Computed values

formula, symmetry, case, functional, calculated minimum direct energy gap [eV]
InGa2ScN4, P-42m, +2% uniaxial strain along [100], vdW-DF-cx, 1.793